First-principles data

We ran DFT (LDA) on Re3Pt (Pm-3m, No. 221) and found that its ΔE_f is -0.1 eV atom⁻¹.